Calculated properties

formula	space group	method	result
NH4Cu(HSeO3)2Cl	#62	DFT (r2SCAN)	electron density-of-states effective mass 17 m_0; 300 K effective density of conduction-band states NC 1.8e+21 cm⁻³; E(next same-spin CB) − E(lowest CB) 0.00 eV; hole mass 3.0 m_0; hole DOS effective mass 6.9 m_0; valence band effective density of states Nv at 300 K 4.6e+20 cm⁻³
Ca2Co17	#166	DFT (r2SCAN)	E_f 0.0 eV per atom
Rb2NiAuO4	Cm	r2SCAN+U	max. atomic-sphere spin moment ms 0.84 μ_B
MgBeSn2P4	I-4	DFT (r2SCAN)	abs(CQ) for Be 0.017 MHz; highest NQR transition frequency for Be 0.009 MHz; Vzz(P) -9.08 ×10²¹ V/m²; P-site field-gradient asymmetry parameter 0.61